{"formula": "bare (111) face of copper", "case": "tricarbonyl(trimethylenemethane)ruthenium adsorbed on a full inhibitor layer of 2,2,6,6-tetramethyl-3,5-heptanedione (enol) (bound by Hthd → C11H19O2* + ½ H2; 1.3 per nm²), supercell area 1.48 nm², p_gas = 10 Pa", "xc": "transition-state theory on optB88-vdW//r²SCAN+rVV10", "remark": "not checked against measurements; the inhibitors move aside, over an unknown barrier; with estimated vibrations", "log10(equilibrium coverage) of the molecularly adsorbed species at 250 °C, as a fraction of sites and with reactions neglected": -10.6}
{"formula": "bare (0001) face of ruthenium", "case": "(tert-butylimido)tris(dimethylamido)tantalum adsorbed on a full inhibitor layer of aniline (bound by aniline → C6H6N* + ½ H2; 1.9 per nm²), supercell area 1.57 nm², p_gas = 10 Pa", "xc": "transition-state theory on rev-vdW-DF2//r²SCAN+rVV10", "remark": "not checked against measurements; with estimated vibrations", "log10(equilibrium coverage) of the molecularly adsorbed species at 250 °C, as a fraction of sites and with reactions neglected": -7.7}